{"compound": "bare CoSi2(111), ending in a Si-Co-Si trilayer", "system": "surface Co atom (bonded to 7 Si, and to Al of the adsorbate; 0.6 Å below the adsorbate-free surface's top heavy atom) beside intact adsorbed AlMeCl2, coverage 0.91 per nm²", "method": "PBEsol ΔSCF on r2SCAN+rVV10 geometries", "remark": "its lab check passed, but had no case like this; at best metastable, as a reacted form is lower", "Co 2p3/2 CLS relative to the substrate component [eV]": 0.13}
{"compound": "adsorbate-free Co (0001) facet", "system": "surface Co atom (bonded to 9 Co, and to B and Cl of the adsorbate; 0.1 Å above the adsorbate-free surface's top heavy atom; one of 3 alike) beside intact adsorbed BCl3, adsorbed at a surface density of 1.19 × 10¹⁴ per cm²", "method": "PBEsol ΔSCF on r2SCAN+rVV10 geometries", "remark": "its lab check passed, but had no case like this; at best metastable, as a reacted form is lower; about the mean of a spin-split line", "Co 2p3/2 CLS relative to the substrate component [eV]": -0.11}
{"compound": "bare monoclinic HfO2(-111)", "system": "Co atom (in C11H10Co2O5; bonded to 4 C and Co, and to O of the surface) of the adsorbed product of the step CCTBA → CO* + C11H10Co2O5* (CCTBA dissociates at its Co-C bond), coverage 0.76 per nm²", "method": "PBEsol ΔSCF on r2SCAN+rVV10 geometries", "remark": "not checked against measurements; the product may have lower forms; less sure for a transition metal in a compound", "core-level Co 2p3/2 binding-energy shift (relative to Co bonded to 5 C and Co in gaseous CCTBA) [eV]": -0.95}